When Cr on the Hf site (Cr_Hf) in monoclinic HfO2 [P21/c, monoclinic] (charge -2, spin 2, about C1 symmetry, nucleus: O with 3 Hf at 2.06 to 2.15 Å, 2.71 Å from the atom with the most spin) is calculated with HSE06, the ¹⁷O A_iso is -4.92 MHz, the anisotropic ¹⁷O hyperfine coupling constant b (A∥ = a + 2b) is -0.79 MHz, the ∫(ρ↑ − ρ↓) dV over the atom's Voronoi cell is 0.023 electrons, the atomic s spin population ρs (PAW sphere) is 0.002 electrons and the local p-channel spin population (PAW-sphere projection) is 0.008 electrons.
We ran HSE06 on the As-F pair (As_Si–F_i) in alpha-quartz SiO2 (charge +1, spin 1/2, about C1 symmetry, nucleus: O with 1 As at 1.68 Å and 1 Si at 1.68 Å, 2.38 Å from the atom with the most spin) and found that its ¹⁷O A_iso is -1.69 MHz, its anisotropic ¹⁷O hyperfine coupling constant b (A∥ = a + 2b) is -7.59 MHz, its ¹⁷O quadrupole coupling constant is -9.42 MHz, its EFG asymmetry (Vxx − Vyy)/Vzz is 0.34, its ∫(ρ↑ − ρ↓) dV over the atom's Voronoi cell is 0.037 electrons and its atomic s spin population ρs (PAW sphere) is 0.001 electrons.
We ran PBEsol on HSE06 geometries on C on the O site (C_O) in α-Al2O3 [R-3c, rhombohedral] (charge +1, spin 1/2, about C1 symmetry, nucleus: O with 4 Al at 1.83 to 1.99 Å, 2.51 Å from the atom with the most spin) (remark: this charge is never the stable one) and found that its ¹⁷O A_iso is -17.6 MHz, its anisotropic ¹⁷O hyperfine coupling constant b (A∥ = a + 2b) is -11.4 MHz, its ¹⁷O quadrupole coupling constant is 2.18 MHz and its ∫(ρ↑ − ρ↓) dV over the atom's Voronoi cell is 0.069 electrons.